DFT results

| crystal | system | functional | remark | result |
|---|---|---|---|---|
| (0001) surface of β-Si3N4 covered by 6.0 NH2 and 6.0 NH per nm² | reaction Cr(CO)6 → Cr(CO)5* + CO (neutral ligand's displacement), surface supercell of 1.50 nm² | transition-state theory on HSE06-D3(BJ)//r2SCAN+rVV10 | not checked against measurements | log10[k(300 °C)/s⁻¹], starting from the adsorbed state -0.7; log10[k(400 °C)/s⁻¹], starting from the adsorbed state 1.4 |
| α-cristobalite SiO2(101) with 4.9 NH2 per nm² | reaction N-H* + GaMe3 → N-GaMe2* + CH4 (first ligand exchange), 1.63 nm² cell | transition-state theory on HSE06-D3(BJ)//r2SCAN+rVV10 with a ωB97M-V cluster correction | r2SCAN+rVV10 missed its lab check on barriers; the surface is metastable, as it has a lower form | base-10 log of the elementary-step rate constant, in s⁻¹, from the adsorbed initial state at 400 °C 1.5 |
| Ru(10-10) with its terrace covered by 1.1 F per nm² | etch step *Ru + *F → RuF(g) (the Ru is an adatom, and takes F from the terrace), cell area 0.92 nm² | transition-state theory on RPBE//r2SCAN+rVV10 | not checked against measurements; its electronic state is in doubt; r2SCAN+rVV10's magnetism here may be an artefact; the products lie above the transition state; the saddle may be that of another motion | log10 of the first-order rate constant k (s⁻¹) for crossing the barrier at 25 °C 10.5; log10 of the first-order rate constant k (s⁻¹) for crossing the barrier at 250 °C 11.4; log10 of the first-order rate constant k (s⁻¹) for crossing the barrier at 600 °C 11.9 |
| otherwise H-saturated Ge(001)(2×1) | reaction Ga(CH3)2* + H* → GaCH3* + CH4(g) (elimination from an adsorbed fragment; the group's CH3 leaves with the other site's H) at the two atoms of one dimer (Ge-Ga(CH3)2 and Ge-H), surface supercell of 2.56 nm² | transition-state theory on RPBE//r2SCAN+rVV10 | not checked against measurements | base-10 logarithm of the barrier-crossing rate constant in s⁻¹ at 300 °C -2.8; base-10 logarithm of the barrier-crossing rate constant in s⁻¹ at 400 °C -0.6; base-10 logarithm of the barrier-crossing rate constant in s⁻¹ at 500 °C 1.1 |
| biaxially strained H-covered Si(001)-(2×1), ε = +1.5% | reaction Si3H8(g) + H* → SiH3* + Si2H6(g) (exchange with a surface group; the molecule's Si atom gives one of its own H atoms to the leaving group, and takes the surface's) at a surface Si atom, surface supercell of 2.44 nm² | transition-state theory on ωB97M-V//r2SCAN+rVV10 | not checked against measurements | log10[k(800 °C)/s⁻¹], starting from the adsorbed state 3.7; log10[k(1000 °C)/s⁻¹], starting from the adsorbed state 5.2 |
| otherwise clean InP(110) surface | reaction SiH3* → SiH2* + H* (decomposition of an adsorbed fragment; the group's H moves to a surface P atom that is three or more bonds from its site, and its Si atom bonds to a surface In atom that is two bonds from its site) at two bonded surface atoms (In-SiH3 and P-H), surface supercell of 1.47 nm² | transition-state theory on r2SCAN+rVV10 | this method missed its lab check on barriers | base-10 logarithm of the barrier-crossing rate constant in s⁻¹ at 400 °C 2.2; base-10 logarithm of the barrier-crossing rate constant in s⁻¹ at 550 °C 4.1; base-10 logarithm of the barrier-crossing rate constant in s⁻¹ at 700 °C 5.3 |
| hydroxyl-terminated hexagonal La2O3(0001) with a surface OH density of 10.0 nm⁻² | reaction O-H* + O-La(iPrCp)2* → (O)2La(iPrCp)* + iPrCpH (later ligand exchange; following O-H* + La(iPrCp)3 → O-La(iPrCp)2* + iPrCpH; the grafted La is bonded to one O and two OH of the surface), surface supercell of 1.20 nm² | transition-state theory on RPBE//r2SCAN+rVV10 | r2SCAN+rVV10 missed its lab check on barriers | base-10 logarithm of the barrier-crossing rate constant in s⁻¹ at 100 °C 2.5; base-10 logarithm of the barrier-crossing rate constant in s⁻¹ at 200 °C 4.6; base-10 logarithm of the barrier-crossing rate constant in s⁻¹ at 300 °C 6.0; base-10 logarithm of the barrier-crossing rate constant in s⁻¹ at 400 °C 7.0 |
| (01-12) facet of InF3 | ligand transfer F* + AlCl(CH3)2 → Cl* + AlF(CH3)2, which hands Cl to a top In atom (originally bonded to 6 F; already with 1 Cl in place of as many F), cell area 1.17 nm² | transition-state theory on HSE06-D3(BJ)//r2SCAN+rVV10 | r2SCAN+rVV10 missed its lab check on barriers; a barrierless path may exist; a higher saddle may lie on the way; a lower path may exist; other bonds change too; the barrier may be largely the molecule's release from another site; the products lie above the transition state | log10 of the kinetic constant in s⁻¹ for the adsorbed molecule passing over the barrier at 150 °C -3.7; log10 of the kinetic constant in s⁻¹ for the adsorbed molecule passing over the barrier at 250 °C -0.6; log10 of the kinetic constant in s⁻¹ for the adsorbed molecule passing over the barrier at 350 °C 1.5 |